Simulation summary

crystal  space group  case  theory  result
Al2Ti7O15  C2/m  -  r²SCAN  bulk modulus 215 GPa
Sc4GeTe3  P2/c, No. 13  -  r²SCAN  formation energy -1.27 eV per atom
MgCd2Se2S  Cmc21, No. 36  -  r2SCAN+rVV10  shear modulus 16 GPa; Young's modulus 43 GPa
MgSe  Fm-3m  temperature: 300, grain: 20  Boltzmann equation in PET-MAD, on a structure that the potential relaxed and DFT didn't  mean lattice thermal conductivity at 300 K by the Boltzmann equation in a learned potential 10.22 W/(m K); lattice thermal conductivity in its best direction at 300 K by the Boltzmann equation in a learned potential 10.22 W/(m K); lattice thermal conductivity in its worst direction at 300 K by the Boltzmann equation in a learned potential 10.22 W/(m K); ratio of the best direction's lattice thermal conductivity to the worst's at 300 K by the Boltzmann equation in a learned potential 1.00; mean lattice thermal conductivity with one isotope of each element at 300 K by the Boltzmann equation in a learned potential 10.51 W/(m K); mean width of the phonons, as a share of their frequency, at 300 K by the Boltzmann equation in a learned potential 3.28 %